Compound & Symmetry & Case & Method & Remark & Result \\
\hline
orthorhombic Cu$_{3}$Pb & Pmmn & - & r2SCAN meta-GGA & - & formation energy from the elements 0.17 eV atom⁻¹ \\
trigonal Ti$_{2}$Nb$_{2}$CN & P3m1 & - & HSE06 hybrid DFT & - & electronic DOS in a window of about ±0.2 eV centered on the Fermi energy 0.457 states/eV per atom \\
orthorhombic TaMoAsP & Imm2 & under uniaxial strain of +0.75% in the [100] direction & PET-OMat-S (machine-learned potential) & - & average volume per atom 16.2 Å³ per atom \\
rhombohedral SrSnF$_{6}$ & R$\bar{3}$ & - & r2SCAN meta-GGA & doubtful & directionally averaged hole effective mass (harmonic mean) 6.155 m₀ \\
monoclinic LiSb$_{3}$O$_{8}$ & P2$_{1}$/c & - & r2SCAN meta-GGA & - & average volume per atom 11.1 Å³ per atom \\
rhombohedral CuAg$_{3}$Al$_{3}$ & R3m & - & EAM (force field) & - & lowest zone-centre optic mode frequency (negative when imaginary) 33.85 cm^-1 \\
orthorhombic Sn$_{3}$Ge$_{2}$ & Imm2 & under uniaxial strain of -1% in the [001] direction & r2SCAN meta-GGA & - & average volume per atom 29.8 Å³ per atom \\
tetragonal Na$_{2}$LiPSe$_{4}$ & I$\bar{4}$ & - & GGA-PBEsol & - & formation energy from the elements -0.74 eV atom⁻¹ \\